Crystal  Symmetry  Case  Functional  Remark  Result  measured
CaLaSn₂O₆  R32, #155  -  DFT-PBE  -  atomic volume 14.3 A^3/atom  -
Al₃B₅N₈  Imm2, #44  at a pressure of 1.5 GPa  PBE+D3(BJ)  -  crystal density 2.939 g/cm^3; ⟨d_NN⟩ 1.576 Å; smallest first-neighbour distance of aluminum 1.685 Å; d_max from Al to its first coordination shell 1.777 Å; change in cell volume -16.52 %  -
tetragonal perovskite BTO  -  biaxially strained by -2% in the (110) plane  MACE-MPA-0+D3(BJ) (machine-learned potential)  -  strain energy 9.726 meV/atom; mean in-plane normal stress in the tension-positive convention -6.235 GPa  -
Li₂Zn₂PAs  R3m, #160  biaxially strained by +1.2% in the (0001) plane  HSE06@PBE  -  calculated energy band gap 1.62 eV  -
YAlB2N4  R3m  -  DFT-PBEsol  -  atomic volume 9.5 A^3/atom  -
Mg₂Zn₃S₄Se  R3m, #160  -  DFT-PBE  -  reciprocal of the direction-averaged inverse hole effective mass 0.410 m₀  -
NiFeTiO₅  Amm2, #38  -  PET-OMat-S (machine-learned potential)  without LO-TO splitting  highest-frequency Γ mode without LO–TO splitting 744 1/cm  -
In₂O₃ (indium(III) oxide)  Pnma, #62  -  HSE06@PBE  -  calculated energy band gap 1.48 eV  In2O3 (Ia-3): band gap 2.6 eV (298 K, indirect)
Pb₂ZrTiO₆ (PZT 50/50)  Pmm2, #25  under biaxial strain of +1% in the (001) plane, other dimensions fixed  HSE03  -  calculated energy band gap 3.38 eV  -
Mg2Ni2Ta2O9  P-3c1  -  PBE+U  -  maximum site-projected spin moment 1.790 μB  -
WPtS₂Se₂  P3m1, #156  -  optB88-vdW  doubtful: it includes the strain energy of another functional's geometry  formation energy -0.41 eV atom⁻¹  -
YTe (yttrium monotelluride)  P6̄m2, #187  under biaxial strain of +2.25% in the (0001) plane, other dimensions fixed  MACE-MPA-0 (machine-learned potential)  -  strain energy 12.04 meV/atom; mean in-plane normal stress in the tension-positive convention 2.734 GPa  -
Na₂HgI₄  I4̄, #82  biaxially strained by +1% in the (001) plane  DFT (r2SCAN)  -  atomic volume 43.9 A^3/atom  -
Sc3InGa2N6  Cm  -0.75% biaxial strain in the (001) plane  DFT-PBEsol  -  average electron effective mass 0.45 m₀  -
fluorite-type ScH2  Fm-3m  -  DFT-PBEsol  -  density of electronic states g(E) within roughly 0.2 eV on either side of the Fermi level 0.234 states/eV per atom; average electron speed at the Fermi level 5.663 10⁵ m/s  -
Hf₂GeO₆  P3̄m1, #164  -  DFT-PBEsol  -  formation energy -2.67 eV atom⁻¹  -